First-principles data

YScIn₄N₆ (C2/m, no. 12); DFT (LDA) (remark: doubtful: it includes the strain energy of another functional's geometry); mixing enthalpy with respect to Immm ScIn₂N₃ and Immm YIn₂N₃: 2.907 meV/atom